DFT results

With AM05, we obtain for Si substituting for Al (3-fold site) in RhAl3 [P63/mmc] (1 in 24) (remark: doubtful: it includes the strain energy of another functional's geometry) a ΔE_sub of 0.54 eV.
With MACE-MPA-0 (machine-learned potential), we obtain for In substituting for Al (InAl) (10-fold site) in NiAl₂ [I4/mmm] (substitution level 1/20) a ΔE_sub of 0.75 eV.
With DFT-LDA, we obtain for P substituting for C (PC) (site 1 of 8) in NbSi₃C₄ [Pm] (substitution level 1/16) (remark: doubtful: it includes the strain energy of another functional's geometry) a ΔE_sub of 1.07 eV.
Calculations on Pd substituting for Ni (11-fold site) in Ni2Ge [P63/mmc] (1 in 24) with r2SCAN meta-GGA yield a ΔE_sub of 0.29 eV.
With r2SCAN meta-GGA, we obtain for Cu substituting for Si (CuSi) in beta-YDS (substitution level 1/6) a ΔE_sub of 10.54 eV.
Calculations on Te substituting for Br (6-fold site) in RbLiBr2 [P4/nmm] (1 in 16) with HSE06 hybrid DFT (remark: doubtful: the cell's symmetry or starting geometry may have kept it from a lower structure) yield a ΔE_sub of 3.35 eV.
With SevenNet-0 (machine-learned potential), we obtain for Cl substituting for Te (ClTe) in ordered YTe₀.₅Se₀.₅ [P4mm] (substitution level 1/8) a ΔE_sub of 0.03 eV.
With DFT (PBEsol), we obtain for Nb substituting for vanadium (Nb_V) in SrVO₃ [P2₁/m] (substitution level 1/6) a ΔE_sub of 0.12 eV.
Calculations on Cu substituting for Ti in Ti2GaC MAX phase [P63/mmc] (1 in 16) with HSE06 hybrid DFT yield a ΔE_sub of 3.98 eV.
With r2SCAN meta-GGA, we obtain for Sn substituting for As (SnAs) in H₆AsNO₄ [I4̄2d] (substitution level 1/4) (remark: doubtful: the cell's symmetry or starting geometry may have kept it from a lower structure) a ΔE_sub of 2.13 eV.
With PET-OMAD-S (machine-learned potential), we obtain for In substituting for Bi (InBi) (site 1 of 2) in Ca₈Bi₅S [I4̄] (substitution level 1/10) a ΔE_sub of 1.61 eV.
Calculations on Na substituting for Hf (NaHf) (4-fold site) in Hf₃Ge₂ [P4/mbm] (substitution level 1/18) with r2SCAN meta-GGA yield a ΔE_sub of 2.21 eV.
Calculations on Hg substituting for Cd (HgCd) in Ag₂CdGeS₄ [Pmn2₁] (substitution level 1/4) with PET-OMat-S (machine-learned potential) yield a ΔE_sub of 1.03 eV.
Calculations on Al substituting for Pt (AlPt) in Ca₂Pt₃Sn [R3̄m] (substitution level 1/12) with r2SCAN+rVV10 yield a ΔE_sub of 0.47 eV.
Calculations on Ga substituting for Pt in Cs2PtCl4 [P4/mmm] (1 in 4) with WC (remark: doubtful: it includes the strain energy of another functional's geometry) yield a ΔE_sub of -0.39 eV.
With DFT-LDA, we obtain for Cl substituting for Br (ClBr) (next to 2 Mg and 1 Ni) in Mg₂NiBr₆ [C2/m] (substitution level 1/18) (remark: doubtful: it includes the strain energy of another functional's geometry) a ΔE_sub of -0.28 eV.
With PET-OMAD-S (machine-learned potential), we obtain for Y substituting for Bi (6-fold site) in pilsenite (Bi4Te3) [R-3m] (1 in 16) a ΔE_sub of -2.60 eV.
With DFT (PBEsol), we obtain for Ca substituting for Mg (CaMg) in Ba₂MgAg₇ [P4̄m2] (substitution level 1/4) a ΔE_sub of -0.19 eV.
Calculations on Ga substituting for Al (GaAl) in CrCuAl [P4/nmm] (substitution level 1/8) with BEEF-vdW yield a ΔE_sub of 0.40 eV.
Calculations on Zn substituting for Nb (ZnNb) (site 3 of 3) in pentaniobium trisilicide (Nb₅Si₃) [Fmmm] (substitution level 1/20) with r2SCAN meta-GGA (remark: doubtful) yield a ΔE_sub of 2.19 eV.
With HSE06 hybrid DFT, we obtain for Te substituting for P (site 3 of 8) in InGa7P8 [R3m] (1 in 24) a ΔE_sub of 1.73 eV.
Calculations on Al substituting for In (AlIn) in Zr₂InN [P6₃/mmc] (substitution level 1/8) with SG4 (remark: doubtful: it includes the strain energy of another functional's geometry) yield a ΔE_sub of 0.14 eV.
Calculations on Pt substituting for Rh (PtRh) (site 1 of 2) in Ti₂CrRh₂CoAl₂ [P4̄m2] (substitution level 1/8) with DFT (PBEsol) (remark: doubtful) yield a ΔE_sub of -0.21 eV.
Calculations on Na substituting for Mg (NaMg) in MgAuCuO₄ [Imma] (substitution level 1/4) with PET-MAD-S 1.6+D3(BJ) (machine-learned potential) (remark: doubtful: it relaxed to a cell whose proportions differ from the given one's by over 8%) yield a ΔE_sub of 3.19 eV.
With PET-OMat-S (machine-learned potential), we obtain for Hg substituting for Zn (8-fold site) in Sc5CoZn4 [P4/mmm] (1 in 16) a ΔE_sub of -0.04 eV.
Calculations on N substituting for S (NS) (site 1 of 3) in ordered In₃Se₁.₅S₂.₅ [R3m] (substitution level 1/10) with r2SCAN meta-GGA yield a ΔE_sub of 1.13 eV.
Calculations on Ge substituting for C (Ge_C) (site 4 of 6) in Ta₄NbV₃C₈ [Pmm2] (substitution level 1/16) with SevenNet-l3i5 (machine-learned potential) yield a ΔE_sub of 3.16 eV.
With DFT (PBEsol), we obtain for Li substituting for Ga (LiGa) in Zr₂GaC [R3m] (substitution level 1/7) a ΔE_sub of 1.82 eV.
Calculations on I substituting for Se (site 6 of 8) in TiVSn2Se8 [P1] (1 in 16) with HSE06+D3(BJ) (remark: doubtful: it includes the strain energy of another functional's geometry) yield a ΔE_sub of -1.13 eV.
Calculations on Al substituting for Co (AlCo) in CoAuSn₆ [R3̄] (substitution level 1/4) with SevenNet-l3i5 (machine-learned potential) yield a ΔE_sub of 0.72 eV.
With r2SCAN meta-GGA, we obtain for I substituting for Te (ITe) in a sheet of GeTiTe₃ (substitution level 1/24) (remark: doubtful: the cells may be in different spin or electronic states, so their differences needn't come from the stated change) a ΔE_sub of 0.66 eV.
Calculations on Sb substituting for Se (SbSe) in BaYAgS₂Se [Cmcm] (substitution level 1/6) with r2SCAN+D3(BJ) yield a ΔE_sub of 3.18 eV.